At the PBE0-D3(BJ)/SMD//B3LYP-D4 level, H$_{3}$PO$_{4}$-induced splitting of In(OH)$_{2}$(H$_{2}$O)-OIn(OH)$_{2}$(H$_{2}$O) (In$_{2}$O$_{3}$ model cluster) at its In–O bond under aqueous conditions (microsolvated by 3 extra waters, 1 mol/L etchant, metal binds the entering ligand first) (remark: this method missed its lab check; the metal has fewer neighbors than in many solids, so may react far more easily than its film; the metal may hold too few waters; ωB97M-V's barriers on metals are below measured ones; forms with a further bridge, which can be much lower, were left out) shows a maximum Gibbs energy rise from the reactants or any minimum to a later transition state at 25 °C of 28.5 kJ mol⁻¹ and a log10 k (Eyring, per bond, k in s⁻¹, 25 °C, 1 M etchant) of 7.8.
According to ωB97M-V/C-PCM//B3LYP-D4, the aqueous cleavage of the Si-O bond of C6H18O3Si3 (SMILES C[Si]1(C)O[Si](C)(C)[O:2][Si:1](C)(C)O1, between its mapped atoms) by water (direct pathway with no adduct intermediate, in pure water, 3 extra water molecules treated explicitly) (remark: this method missed its lab check) has a maximum Gibbs energy rise from the reactants or any minimum to a later transition state at 25 °C of 156.0 kJ mol⁻¹ and a common logarithm of the transition-state theory (TST) rate per bond per second in pure water at 25 °C of -14.5.
According to r²SCAN-D4/SMD//B3LYP-D4, the aqueous cleavage of the Si-N bond of Si(NH2)2F-NHSiH3 (a cluster model of silicon nitride) by F⁻ (3 further explicit waters, etchant at 1 mol/L, associative path) (remark: this method missed its lab check; ωB97M-V's Si-N barriers are far below those from measured etch rates) has a maximum Gibbs energy rise from the reactants or any minimum to a later transition state at 25 °C of 69.0 kJ mol⁻¹ and a log10 k (Eyring, per bond, k in s⁻¹, 25 °C, 1 M etchant) of 0.7.
At the PBE0-D3(BJ)/SMD//B3LYP-D4 level, Ge–Si bond cleavage by aqueous HF$_{2}$⁻ in Ge(OSiH$_{3}$)$_{3}$-SiH$_{3}$ (a cluster model of SiGe beneath its native oxide) (microsolvated by 3 extra waters, 1 mol/L etchant, associative route) (remark: this method missed its lab check; B3LYP-D4 and ωB97M-V disagree, so the saddle may be misplaced; ωB97M-V's barriers for Ge and SiGe are far above those from measured etch rates) shows a maximum Gibbs energy rise from the reactants or any minimum to a later transition state at 25 °C of 171.2 kJ mol⁻¹ and a log10 k (Eyring, per bond, k in s⁻¹, 25 °C, 1 M etchant) of -17.2.
According to ωB97M-V/SMD//B3LYP-D4, the aqueous oxidation of the Ge-Ge bond of GeH2(GeH3)-GeH3 (a cluster model of germanium) by H2O2 with HF (microsolvated by 3 additional waters, 1 M etchant with its components preassociated, oxidation in a single step) (remark: this method missed its lab check; B3LYP-D4 and ωB97M-V disagree, so the saddle may be misplaced; probably too high, as this functional overestimates saddles with a long O-O bond; ωB97M-V's barriers for Ge and SiGe are far above those from measured etch rates) has a maximum Gibbs energy rise from the reactants or any minimum to a later transition state at 25 °C of 170.8 kJ mol⁻¹ and a log10 of the Eyring rate constant per bond (s⁻¹) at 25 °C and 1 M preassociated etchant of -17.1.
At the PBE0-D3(BJ)/SMD//B3LYP-D4 level, the aqueous cleavage of the Si-N bond of Si(OSiH3)2(OH)-NHSiH3 (a cluster model of silicon oxynitride) by HF (3 further explicit waters, etchant at 1 mol/L, an alternative to the lowest path found, associative path) (remark: this method missed its lab check; ωB97M-V's Si-N barriers are far below those from measured etch rates) shows a maximum Gibbs energy rise from the reactants or any minimum to a later transition state at 25 °C of 61.2 kJ mol⁻¹.
According to ωB97M-V/C-PCM//B3LYP-D4, the aqueous cleavage of the Si-N bond of Si(NHSiH3)(NH2)2-NH2 (a cluster model of silicon nitride) by water (3 further explicit waters, in pure water, an alternative to the lowest path found, associative path) (remark: this method missed its lab check; ωB97M-V's Si-N barriers are far below those from measured etch rates) has a maximum Gibbs energy rise from the reactants or any minimum to a later transition state at 25 °C of 82.1 kJ mol⁻¹.
According to ωB97M-V/C-PCM//B3LYP-D4, H$_{3}$PO$_{4}$-induced splitting of Ga(OH)$_{2}$(H$_{2}$O)-OGa(OH)$_{2}$(H$_{2}$O) (Ga$_{2}$O$_{3}$ model cluster) at its Ga–O bond under aqueous conditions (3 addl. explicit H2O, 1 M etchant, alt. path (not lowest found), ligand association at the metal first) (remark: this method missed its lab check; the metal has fewer neighbors than in many solids, so may react far more easily than its film; the metal may hold too few waters; ωB97M-V's barriers on metals are below measured ones; forms with a further bridge, which can be much lower, were left out) has a maximum Gibbs energy rise from the reactants or any minimum to a later transition state at 25 °C of 44.8 kJ mol⁻¹.
At the ωB97M-V/SMD//B3LYP-D4 level, the aqueous cleavage of the Ge-O bond of Ge(GeH3)3-OH (a cluster model of germanium) by HF2⁻ (microsolvated by 3 extra waters, 1 mol/L etchant, associative route) (remark: this method missed its lab check) shows a maximum Gibbs energy rise from the reactants or any minimum to a later transition state at 25 °C of 55.2 kJ mol⁻¹, a log10 k (Eyring, per bond, k in s⁻¹, 25 °C, 1 M etchant) of 3.1 and a log10 of the bimolecular Eyring rate constant per bond (L mol⁻¹ s⁻¹, 25 °C, dilute limit) of 3.1.
At the ωB97M-V/C-PCM//B3LYP-D4 level, the splitting of GeF$_{3}$-OSiH$_{3}$ (model cluster for the oxide of SiGe) at its Ge–O bond by HF together with H$_{3}$O⁺ in aqueous medium (3 extra explicit H2O, [preassociated etchant] = 1 M, associative alternative to the lowest-energy path found) (remark: this method missed its lab check; rough, as a constrained structure stands in for a saddle; the vibrations don't confirm a saddle) shows a maximum Gibbs energy rise from the reactants or any minimum to a later transition state at 25 °C of 54.8 kJ mol⁻¹.
At the ωB97M-V/SMD//B3LYP-D4 level, the reaction in which two HF molecules split the Si–C bond of Si(OH)$_{3}$–CH$_{3}$ (a cluster model of a low-dielectric-constant organosilicate) in water (3 extra explicit H2O, [preassociated etchant] = 1 M, associative mechanism) (remark: this method missed its lab check) shows a maximum Gibbs energy rise from the reactants or any minimum to a later transition state at 25 °C of 167.6 kJ mol⁻¹ and a log10 of the Eyring rate constant per bond (s⁻¹) at 25 °C and 1 M preassociated etchant of -16.6.
According to ωB97M-V/SMD//B3LYP-D4, the cleavage of the SiH$_{2}$-Si backbond by F⁻ in water on an edge of the H-capped Si10 cage model of Si(100) (extra explicit H2O: 3, etchant: 1 mol/L, pathway: direct, no adduct) (remark: this method missed its lab check) has a maximum Gibbs energy rise from the reactants or any minimum to a later transition state at 25 °C of 94.3 kJ mol⁻¹, a log10 k (Eyring, per bond, k in s⁻¹, 25 °C, 1 M etchant) of -3.7 and a log10 of the bimolecular Eyring rate constant per bond (L mol⁻¹ s⁻¹, 25 °C, dilute limit) of -3.7.